| compound | space group | system | theory | remark | result |
|---|---|---|---|---|---|
| ordered Hf0.5Zr0.5O2 | P-1 | substitutional rhenium impurity at the hafnium site (Re_Hf), chemically ordered alloy | r2SCAN with HSE06 band edges | spin-orbit coupling matters here, and is left out; less sure for a partly filled d or f shell; the host's gap may be too narrow | E(+3/+2) - E_VBM 1.40 eV; E_CBM - E(+3/+2) 3.98 eV; E(+2/+1) - E_VBM 1.92 eV; E_CBM - E(+2/+1) 3.46 eV; E(+1/0) - E_VBM 2.98 eV; E_CBM - E(+1/0) 2.40 eV |
| wurtzite gallium(III) nitride | - | zinc-fluorine pair (Zn_Ga–F_i), ground-state structure at each charge state q | DFT-HSE06 | not checked against measurements | E(0/-1) - E_VBM 1.34 eV; pressure coefficient of ε(0/-1) − EV 0 meV/GPa; pressure coefficient of EC − ε(0/-1) 38 meV/GPa |
| bromellite (beryllia) | - | gold at an interstitial site (Au_i) | r2SCAN with HSE06 band edges | a lower state may be missing; spin-orbit coupling matters here, and is left out; less sure for a partly filled d or f shell; the carriers may be the host's own; an unsure finite-size correction; the host's gap may be too narrow | E(+3/+2) - E_VBM 1.01 eV; E_CBM - E(+3/+2) 8.55 eV; E(+2/+1) - E_VBM 1.90 eV; E_CBM - E(+2/+1) 7.66 eV |
| cubic yttrium(III) oxide | - | substitutional aluminum impurity at the yttrium site (Al_Y), Y site with 6 O ligands, mean bond length 2.28 Å, net spin moment 0 μB when the charge is 0 and 1 μB when it is -1 | DFT-r2SCAN | this method missed its lab check | E(0/-1) - E_VBM 4.51 eV; E_CBM - E(0/-1) 0.16 eV |